## aluminum nitride, pair made of a hydrogen interstitial and aluminum-site calcium, charge +1, spin 1/2, about C1 symmetry, nucleus: Al with 4 N at 1.86 to 1.90 Å, 1.9 Å from the atom with the most spin
DD-PBE0 on HSE06 geometries results
remark: the isotropic part lacks core polarization
isotropic ²⁷Al hyperfine coupling a: -28.0 MHz
axial ²⁷Al hyperfine coupling b (A∥ = a + 2b): 0.91 MHz

## theta-Al2O3 in C2/m, Mg on Al's site next to interstitial H, charge -1, spin 1/2, on the Al site with 6 O at a mean 1.93 Å, about C1 symmetry, nucleus: Al with 4 O at 1.77 to 1.79 Å and 1 H at 1.99 Å, 1.99 Å from the atom with the most spin
HSE06 hybrid DFT results
remark: this charge is never the stable one; the isotropic part lacks core polarization
isotropic ²⁷Al hyperfine coupling a: 19.6 MHz
axial ²⁷Al hyperfine coupling b (A∥ = a + 2b): 8.49 MHz